Computed values

[DFT-r2SCAN] monoclinic ordered Na₀.₅Li₀.₅AuF₄ in C2/m, No. 12, +3.6% biaxial (001) strain at constant perpendicular cell length (remark: without LO-TO splitting): highest Γ-point phonon frequency = 589 cm-1